{"compound": "monoclinic HfO2(-111) hydroxylated to 2.3 bridged and 2.3 terminal OH groups/nm²", "system": "surface Hf atom (bonded to 6 O, and to N of the adsorbate; 1.8 Å below the adsorbate-free surface's top heavy atom) beside the adsorbed product of the step O-Hf(NMe2)3* → O-HfH(NMe2)2* + MeN=CH2 (earlier: Hf(NMe2)4 binds at O-H and loses NMe2 as HNMe2), adsorbed at a surface density of 0.76 × 10¹⁴ per cm²", "method": "PBEsol ΔSCF on r²SCAN+rVV10 geometries", "remark": "its lab check passed, but had no case like this; the product may have lower forms; less sure for a transition metal in a compound", "core-level Hf 4f7/2 binding-energy shift (relative to the substrate's own line) [eV]": -0.03}
{"compound": "a 5-atom Co cluster on bare cubic TaN(100), distorted", "system": "lowest flat-lying form", "method": "DFT-PBEsol", "remark": "the program warned about an electronic state; a soft, vacancy-free slab, unlike the real crystal; the flat form isn't level", "shortest Co-Co distance within the cluster [Å]": 2.21, "shortest distance to a surface N atom [Å]": 1.79, "net Bader charge on the cluster [e]": -0.69, "net Hirshfeld spin moment on the cluster [μB]": 5.4, "adhesion energy against the free cluster frozen in this shape (positive if bound) [eV]": 9.68}